{"formula": "HfSiO4", "sg": "I41/amd", "case": "P on Si's site next to a vacancy of Hf, in its lowest form at each charge", "xc": "r2SCAN", "remark": "not checked against measurements", "V_rel (q = -3, EF = VBM) [Å^3]": 7.9, "relaxation volume in charge state -3 with the Fermi level at the conduction band minimum [Å^3]": -4.0, "linear strain dependence of the formation energy under in-plane biaxial tension on (001), defect charge -3, Fermi level pinned at the valence band edge [meV/%]": -139, "dE_f/dε for uniaxial stress ∥ [100] (ε > 0 in tension, q = -3, EF = E_VBM, min. over orientations) [meV/%]": -89, "maximum strain derivative of the defect formation energy over orientations, uniaxial tension along [100], charge state -3, Fermi level at the VBM [meV/%]": -43}
{"formula": "zinc blende ZnSe", "sg": "F-43m, no. 216", "case": "point defect V_Zn, global-minimum configuration found for each charge state", "xc": "HSEsol", "remark": "not checked against measurements", "relaxation volume in charge state 0 [Å^3]": -1.2, "minimum dE_f/dε over defect orientations for biaxial tensile strain in the (001) plane, charge state 0 [meV/%]": -29, "largest (most positive or least negative) strain derivative of the formation energy among defect orientations, (001) biaxial tension, q = 0 [meV/%]": 71, "dE_f/dε for uniaxial stress ∥ [110] (ε > 0 in tension, q = 0, min. over orientations) [meV/%]": -15, "strain sensitivity of the defect formation energy under [110] uniaxial tensile stress, signed maximum over orientations (q = 0) [meV/%]": 62}
{"formula": "4H-carborundum", "case": "(Mg_Si–P_C) defect complex, global-minimum configuration found for each charge state", "xc": "HSE06", "remark": "not checked against measurements", "relaxation volume in charge state 0 [Å^3]": 17.5, "slope of the defect formation energy versus biaxial strain in the (001) plane (tensile positive) for charge state 0 [meV/%]": -541, "dE_f/dε for uniaxial stress ∥ [100] (ε > 0 in tension, q = 0, min. over orientations) [meV/%]": -240, "strain sensitivity of the defect formation energy under [100] uniaxial tensile stress, signed maximum over orientations (q = 0) [meV/%]": -201}
{"formula": "C", "sg": "Fd-3m", "case": "S on C's site next to a vacancy of C, in its lowest form at each charge", "xc": "DD-r2SCAN", "relaxation volume in charge state 0 [Å^3]": 1.1, "slope of the defect formation energy versus biaxial strain in the (001) plane (tensile positive) for charge state 0 [meV/%]": -56, "dE_f/dε for uniaxial stress ∥ [110] (ε > 0 in tension, q = 0, min. over orientations) [meV/%]": -195, "strain sensitivity of the defect formation energy under [110] uniaxial tensile stress, signed maximum over orientations (q = 0) [meV/%]": 140}
{"formula": "monoclinic HfO2", "sg": "P21/c", "case": "Ca on Hf's site next to W on Hf's site, in its lowest form at each charge", "xc": "DD-r2SCAN", "remark": "not checked against measurements", "relaxation volume in charge state 0 [Å^3]": 1.3, "slope of the defect formation energy versus biaxial strain in the (001) plane (tensile positive) for charge state 0 [meV/%]": -58, "strain coefficient of the formation energy for uniaxial stress along [100], tension positive, charge state q = 0 [meV/%]": -27}
{"formula": "bromellite (beryllium monoxide)", "case": "point defect Hf_i, at the lowest point of the migration energy curve", "xc": "r2SCAN", "remark": "a rival form or path lies close; not checked against measurements", "V_rel (q = +4, EF = VBM) [Å^3]": 26.9, "relaxation volume in charge state +4 with the Fermi level at the conduction band minimum [Å^3]": 58.5}
{"formula": "TaN (tantalum(III) nitride)", "sg": "P-62m, no. 189", "case": "S at a vacancy trap on the Ta sublattice, most stable of the nonequivalent Ta vacancy sites, S with 1 Ta and 3 N neighbors", "xc": "r2SCAN", "remark": "rough, from a coarse k-mesh", "relaxation volume ΔV_rel [Å^3]": 2.1}
{"formula": "cubic boron nitride", "case": "(O_N–V_N) defect complex, at the lowest point of the migration energy curve", "xc": "PBEsol", "remark": "the pair may not be bound; a rival form or path lies close; not checked against measurements", "V_rel (q = +2, EF = VBM) [Å^3]": 0.0, "relaxation volume in charge state +2 with the Fermi level at the conduction band minimum [Å^3]": 0.9}
{"formula": "Si2N2O (disilicon dinitride oxide)", "sg": "Cmc2_1, no. 36", "case": "substitutional vanadium impurity at the Si site, global-minimum configuration found for each charge state", "xc": "DD-r2SCAN", "remark": "not checked against measurements", "V_rel (q = -1, EF = VBM) [Å^3]": 12.2, "relaxation volume in charge state -1 with the Fermi level at the conduction band minimum [Å^3]": 2.1}
{"formula": "CdSe", "sg": "P63mc", "case": "Te on Se's site at the I2 stacking fault on (0001), charge 0", "xc": "r2SCAN (VASP)", "relaxation volume Ω_rel in the bulk-like region distant from the fault [Å^3]": 11.3}
{"formula": "wurtzite gallium mononitride", "sg": "P6_3mc, no. 186", "case": "(Li_Ga–S_N) defect complex, global-minimum configuration found for each charge state", "xc": "HSE06", "remark": "not checked against measurements", "relaxation volume in charge state 0 [Å^3]": 11.9, "slope of the defect formation energy versus biaxial strain in the (001) plane (tensile positive) for charge state 0 [meV/%]": -259, "dE_f/dε for uniaxial stress ∥ [100] (ε > 0 in tension, q = 0, min. over orientations) [meV/%]": -100, "strain sensitivity of the defect formation energy under [100] uniaxial tensile stress, signed maximum over orientations (q = 0) [meV/%]": -82}
{"formula": "Cu2O", "sg": "Pn-3m", "case": "Cl on O's site next to N on O's site, in its lowest form at each charge", "xc": "DD-r2SCAN", "remark": "not checked against measurements", "relaxation volume in charge state 0 [Å^3]": 12.3, "minimum dE_f/dε over defect orientations for biaxial tensile strain in the (001) plane, charge state 0 [meV/%]": -51, "largest (most positive or least negative) strain derivative of the formation energy among defect orientations, (001) biaxial tension, q = 0 [meV/%]": -11, "dE_f/dε for uniaxial stress ∥ [110] (ε > 0 in tension, q = 0, min. over orientations) [meV/%]": -21, "strain sensitivity of the defect formation energy under [110] uniaxial tensile stress, signed maximum over orientations (q = 0) [meV/%]": -3}
{"formula": "cubic indium monophosphide", "sg": "F-43m, no. 216", "case": "(Si_In–H_i) defect complex, global-minimum configuration found for each charge state", "xc": "HSE06", "remark": "the pair may not be bound", "V_rel (q = +2, EF = VBM) [Å^3]": 0.4, "relaxation volume in charge state +2 with the Fermi level at the conduction band minimum [Å^3]": 28.7, "min. slope of formation energy vs. (001) biaxial tensile strain across orientational variants of the defect, q = +2, EF = VBM [meV/%]": -28, "max. slope of formation energy vs. (001) biaxial tensile strain across orientational variants of the defect, q = +2, EF = VBM [meV/%]": 12, "dE_f/dε for uniaxial stress ∥ [110] (ε > 0 in tension, q = +2, EF = E_VBM, min. over orientations) [meV/%]": -39, "maximum strain derivative of the defect formation energy over orientations, uniaxial tension along [110], charge state +2, Fermi level at the VBM [meV/%]": 11}
{"formula": "α-calcium difluoride", "case": "point defect He_i, at the lowest point of the migration energy curve", "xc": "HSE06", "remark": "not checked against measurements", "relaxation volume in charge state 0 [Å^3]": 2.6}
{"formula": "ordered Hf0.5Zr0.5O2", "sg": "Pc, no. 7", "case": "(La_Zr–Sc_Hf) defect complex, alloy with ordered site occupancies, energetically preferred defect structure taken separately for each charge", "xc": "DD-r2SCAN", "remark": "not checked against measurements", "relaxation volume in charge state 0 [Å^3]": 12.8, "slope of the defect formation energy versus biaxial strain in the (001) plane (tensile positive) for charge state 0 [meV/%]": -197, "strain coefficient of the formation energy for uniaxial stress along [100], tension positive, charge state q = 0 [meV/%]": -76}
{"formula": "diamond cubic elemental silicon", "case": "(Bi_Si–Ga_Si) defect complex, global-minimum configuration found for each charge state", "xc": "r2SCAN", "relaxation volume in charge state 0 [Å^3]": 17.9, "slope of the defect formation energy versus biaxial strain in the (001) plane (tensile positive) for charge state 0 [meV/%]": -137, "dE_f/dε for uniaxial stress ∥ [110] (ε > 0 in tension, q = 0, min. over orientations) [meV/%]": -65, "strain sensitivity of the defect formation energy under [110] uniaxial tensile stress, signed maximum over orientations (q = 0) [meV/%]": -63}
{"formula": "alpha-aluminum(III) oxide", "sg": "R-3c, no. 167", "case": "(Zn_Al–H_i) defect complex, global-minimum configuration found for each charge state", "xc": "HSE06", "remark": "not checked against measurements", "relaxation volume in charge state 0 [Å^3]": 7.4, "slope of the defect formation energy versus biaxial strain in the (001) plane (tensile positive) for charge state 0 [meV/%]": -204, "dE_f/dε for uniaxial stress ∥ [100] (ε > 0 in tension, q = 0, min. over orientations) [meV/%]": -110, "strain sensitivity of the defect formation energy under [100] uniaxial tensile stress, signed maximum over orientations (q = 0) [meV/%]": -49}
{"formula": "diamond-cubic Ge", "sg": "Fd-3m", "case": "C on Ge's site next to S on Ge's site, in its lowest form at each charge", "xc": "r2SCAN", "relaxation volume in charge state 0 [Å^3]": -16.4, "slope of the defect formation energy versus biaxial strain in the (001) plane (tensile positive) for charge state 0 [meV/%]": 96, "dE_f/dε for uniaxial stress ∥ [110] (ε > 0 in tension, q = 0, min. over orientations) [meV/%]": -14, "strain sensitivity of the defect formation energy under [110] uniaxial tensile stress, signed maximum over orientations (q = 0) [meV/%]": 108}
{"formula": "B4 zinc monoxide", "case": "point defect Hg_Zn, global-minimum configuration found for each charge state", "xc": "DD-r2SCAN", "remark": "not checked against measurements", "relaxation volume in charge state 0 [Å^3]": 9.1, "slope of the defect formation energy versus biaxial strain in the (001) plane (tensile positive) for charge state 0 [meV/%]": -86, "strain coefficient of the formation energy for uniaxial stress along [100], tension positive, charge state q = 0 [meV/%]": -24}
{"formula": "MgO", "sg": "Fm-3m", "case": "vanadium (V, which isn't a vacancy) on Mg's site, in its lowest form at each charge", "xc": "DD-r2SCAN", "remark": "not checked against measurements", "V_rel (q = +2, EF = VBM) [Å^3]": 1.6, "relaxation volume in charge state +2 with the Fermi level at the conduction band minimum [Å^3]": 22.4}
{"formula": "cubic Y2O3", "sg": "Ia-3", "case": "N on O's site next to N on O's site, in its lowest form at each charge", "xc": "HSE06", "remark": "not checked against measurements", "V_rel (q = +3, EF = VBM) [Å^3]": 12.7, "relaxation volume in charge state +3 with the Fermi level at the conduction band minimum [Å^3]": 26.6}
{"formula": "α-quartz silicon(IV) oxide", "sg": "P3_221, no. 154", "case": "(F_O–S_O) defect complex, global-minimum configuration found for each charge state", "xc": "DD-r2SCAN", "remark": "not checked against measurements", "V_rel (q = -1, EF = VBM) [Å^3]": 19.4, "relaxation volume in charge state -1 with the Fermi level at the conduction band minimum [Å^3]": -1.2, "linear strain dependence of the formation energy under in-plane biaxial tension on (001), defect charge -1, Fermi level pinned at the valence band edge [meV/%]": -97, "dE_f/dε for uniaxial stress ∥ [100] (ε > 0 in tension, q = -1, EF = E_VBM, min. over orientations) [meV/%]": -58, "maximum strain derivative of the defect formation energy over orientations, uniaxial tension along [100], charge state -1, Fermi level at the VBM [meV/%]": -27}
{"formula": "A-lanthanum sesquioxide", "case": "(N_O–Si_La) defect complex, global-minimum configuration found for each charge state", "xc": "DD-r2SCAN", "remark": "not checked against measurements", "relaxation volume in charge state 0 [Å^3]": -3.1, "slope of the defect formation energy versus biaxial strain in the (001) plane (tensile positive) for charge state 0 [meV/%]": 239, "dE_f/dε for uniaxial stress ∥ [100] (ε > 0 in tension, q = 0, min. over orientations) [meV/%]": 41, "strain sensitivity of the defect formation energy under [100] uniaxial tensile stress, signed maximum over orientations (q = 0) [meV/%]": 49}
{"formula": "rutile GeO2", "sg": "P42/mnm", "case": "Pt on Ge's site, in its lowest form at each charge", "xc": "HSE06", "remark": "not checked against measurements", "V_rel (q = +1, EF = VBM) [Å^3]": 4.3, "relaxation volume in charge state +1 with the Fermi level at the conduction band minimum [Å^3]": 12.7}
{"formula": "Ni3Al (trinickel aluminide)", "sg": "Pm-3m, no. 221", "case": "N hopping between interstitial positions, at the top of the highest barrier on the 3D diffusion pathway, 3 Ni and 1 Al neighboring N", "xc": "r2SCAN", "remark": "run without spin, though r2SCAN would give the crystal moments; rough, from a coarse k-mesh", "relaxation volume ΔV_rel [Å^3]": 11.2}
{"formula": "cubic gallium monoarsenide", "case": "(Cu_Ga–Li_i) defect complex, global-minimum configuration found for each charge state", "xc": "HSE06", "V_rel (q = -1, EF = VBM) [Å^3]": 1.5, "relaxation volume in charge state -1 with the Fermi level at the conduction band minimum [Å^3]": -17.3, "linear strain dependence of the formation energy under in-plane biaxial tension on (001), defect charge -1, Fermi level pinned at the valence band edge [meV/%]": -8, "dE_f/dε for uniaxial stress ∥ [110] (ε > 0 in tension, q = -1, EF = E_VBM, min. over orientations) [meV/%]": -5, "maximum strain derivative of the defect formation energy over orientations, uniaxial tension along [110], charge state -1, Fermi level at the VBM [meV/%]": -3}
{"formula": "zinc blende Si0.5Ge0.5", "sg": "F-43m, no. 216", "case": "point defect Ni_Si, alloy with ordered site occupancies, energetically preferred defect structure taken separately for each charge", "xc": "DD-r2SCAN", "remark": "not checked against measurements", "V_rel (q = +1, EF = VBM) [Å^3]": -4.4, "relaxation volume in charge state +1 with the Fermi level at the conduction band minimum [Å^3]": -7.1, "min. slope of formation energy vs. (001) biaxial tensile strain across orientational variants of the defect, q = +1, EF = VBM [meV/%]": -7, "max. slope of formation energy vs. (001) biaxial tensile strain across orientational variants of the defect, q = +1, EF = VBM [meV/%]": 107, "dE_f/dε for uniaxial stress ∥ [110] (ε > 0 in tension, q = +1, EF = E_VBM, min. over orientations) [meV/%]": -3, "maximum strain derivative of the defect formation energy over orientations, uniaxial tension along [110], charge state +1, Fermi level at the VBM [meV/%]": 52}
{"formula": "Al3Zr (zirconium trialuminide)", "sg": "I4/mmm, no. 139", "case": "(N_i–V_Zr) defect complex, tetragonal D0₂₃ phase, Pearson symbol tI16", "xc": "r2SCAN", "remark": "another form has nearly the same energy", "defect relaxation volume (200-site supercell) [Å^3]": -3.9, "nearest defect atom–Al distance [Å]": 1.94, "N–vacancy-centre distance [Å]": 1.91, "Q_Bader(N), defect atom [e]": -2.74}
{"formula": "TaSi2 (tantalum disilicide)", "sg": "P6_222, no. 180", "case": "B at a vacancy trap on the Si sublattice, B adjacent to 7 Si and 5 Ta", "xc": "r2SCAN", "remark": "rough, from a coarse k-mesh", "relaxation volume ΔV_rel [Å^3]": -5.5}
{"formula": "Ru2Si", "sg": "Pnma", "case": "interstitial C next to a vacancy of Ru, vacancy on the 4c Ru site whose nearest neighbor is Si at 2.44 Å, in a hole beside the vacant site", "xc": "r2SCAN", "remark": "only metastable, as the same atoms are lower as a pair", "defect relaxation volume (192-site supercell) [Å^3]": 4.1, "nearest defect atom–Si distance [Å]": 1.84, "C–vacancy-centre distance [Å]": 2.13, "Q_Bader(C), defect atom [e]": -1.27}